HfWRuC (P-6m2) by PET-OMAD-S (machine-learned potential) → C44 67.46 GPa, polycrystalline Poisson's ratio ν (Hill average) 0.321, polycrystalline longitudinal sound velocity 5.139 km s⁻¹, S-wave velocity of the polycrystalline material 2.637 km s⁻¹, Debye temperature (elastic) 368.7 K
Al2PtTi (#156) by r2SCAN → C44 59.66 GPa, polycrystalline Poisson's ratio ν (Hill average) 0.314, polycrystalline longitudinal sound velocity 5.207 km s⁻¹, S-wave velocity of the polycrystalline material 2.713 km s⁻¹, Debye temperature (elastic) 361.3 K
2H-SnS2 (P-3m1), -0.75% biaxial strain in the (0001) plane by PBE+D3(BJ) → C44 10.61 GPa, E_strain 1.297 meV per atom, mean biaxial stress (tension positive) -1.135 GPa, polycrystalline Poisson's ratio ν (Hill average) 0.239
NiRuZrSi2 (#119) by PET-OMAD-S (machine-learned potential) → C44 91.72 GPa, polycrystalline Poisson's ratio ν (Hill average) 0.295, polycrystalline longitudinal sound velocity 6.436 km s⁻¹, S-wave velocity of the polycrystalline material 3.471 km s⁻¹, Debye temperature (elastic) 475.3 K
AuAg2In (P-6m2) by r2SCAN → C44 27.78 GPa, free-carrier plasma energy averaged over all directions 7.227 eV, basal-plane Drude plasma energy ħω_p 7.219 eV, intraband plasma frequency ωp (E ∥ c) 7.242 eV, ρ × λ (directional average) 11.47 10⁻¹⁶ Ω m², in-plane ρλ product 11.05 10⁻¹⁶ Ω m²
InScLuN3 (#107) by PET-MAD-S 1.6 (machine-learned potential) → C44 137.2 GPa, polycrystalline Poisson's ratio ν (Hill average) 0.207, polycrystalline longitudinal sound velocity 6.477 km s⁻¹, S-wave velocity of the polycrystalline material 3.938 km s⁻¹, Debye temperature (elastic) 559.9 K
AlB2-type LuB2 by PET-OMAD-S (machine-learned potential) → C44 148.7 GPa, polycrystalline Poisson's ratio ν (Hill average) 0.197, polycrystalline longitudinal sound velocity 5.998 km s⁻¹, S-wave velocity of the polycrystalline material 3.684 km s⁻¹, Debye temperature (elastic) 545.5 K
ordered Hg0.5Zn0.5Te (#115) by PBEsol → C44 24.70 GPa, polycrystalline Poisson's ratio ν (Hill average) 0.332, polycrystalline longitudinal sound velocity 3.170 km s⁻¹, S-wave velocity of the polycrystalline material 1.591 km s⁻¹, Debye temperature (elastic) 168.8 K
AlAs, at a pressure of 4 GPa by PBEsol → C44 52.73 GPa, polycrystalline Poisson's ratio ν (Hill average) 0.306, polycrystalline longitudinal sound velocity 6.042 km s⁻¹, S-wave velocity of the polycrystalline material 3.195 km s⁻¹, Debye temperature (elastic) 380.7 K [experimental value: AlAs (F-43m) at ambient pressure: Poisson's ratio = 0.27, longitudinal speed of sound = 5.7 km/s (approximate, derived from GaAs/AlAs superlattice line frequencies with elastic model, along growth axis, Raman folded acoustic phonons); AlAs (sphalerite, F-43m) at ambient pressure: Debye temperature = 417 K; AlAs (zinc blende, F-43m) at ambient pressure: C44 = 59.9 GPa (77 K)]
Cd2BaSb2 (#164) by PBEsol → C44 8.83 GPa, polycrystalline Poisson's ratio ν (Hill average) 0.330, polycrystalline longitudinal sound velocity 3.129 km s⁻¹, S-wave velocity of the polycrystalline material 1.576 km s⁻¹, Debye temperature (elastic) 166.7 K
L10 ZnPt (#123) by PET-OMAD-S (machine-learned potential) → C44 80.13 GPa, polycrystalline Poisson's ratio ν (Hill average) 0.340, polycrystalline longitudinal sound velocity 4.221 km s⁻¹, S-wave velocity of the polycrystalline material 2.081 km s⁻¹, Debye temperature (elastic) 289.0 K
VAlN2 (P-4m2) by MACE-MPA-0 (machine-learned potential) → C44 48.58 GPa, polycrystalline Poisson's ratio ν (Hill average) 0.376, polycrystalline longitudinal sound velocity 7.269 km s⁻¹, S-wave velocity of the polycrystalline material 3.243 km s⁻¹, Debye temperature (elastic) 489.5 K